{"compound": "rutile-phase TiO2 doped substitutionally with 1 In in place of Ti and interstitially with 1 Li per 16 formula units", "system": "stress-free P1 structure, lowest-energy arrangement identified", "method": "HSE06 on r2SCAN+rVV10 geometries", "remark": "not checked against measurements; the rutile cell can't hold a distortion that may lower it", "calculated electronic band gap [eV]": 3.54}